| Formula | Case | Theory | Remark | Result |
|---|---|---|---|---|
| bilayer of GaSe-type GaInS2 (S-Ga-In-S from the bottom) on GaSe sliding from AbbA BccB to AbbA CaaC stacking | stacking listed bottom to top, anions in uppercase, layers strained to a common in-plane lattice constant | rev-vdW-DF2 | not checked against measurements; sensitive to the choice of valence shells | interlayer binding energy (in AbbA BccB stacking) 15.64 meV/Å²; sliding barrier (out of AbbA BccB stacking) 16.34 meV per unit cell; sliding barrier per area (out of AbbA BccB stacking) 1.335 meV/Å²; sliding barrier (out of AbbA CaaC stacking) 14.59 meV per unit cell; peak interlayer shear stress (out of AbbA BccB stacking) 306 MPa |
| bare (110)-oriented tungsten surface | O atom (in C11H10Co2O5; bonded to C, and to 2 W of the surface) of the adsorbed product of the step CCTBA → CO* + C11H10Co2O5* (CCTBA dissociates at its Co-C bond), 0.88 nm⁻² coverage | RPBE ΔSCF on r2SCAN+rVV10 geometries | not checked against measurements; the product may have lower forms | ΔE_B(O 1s) + Φ(adsorbate-free surface), relative to gaseous Co2(CO)6(HC≡CtBu), O bonded to C -3.18 eV |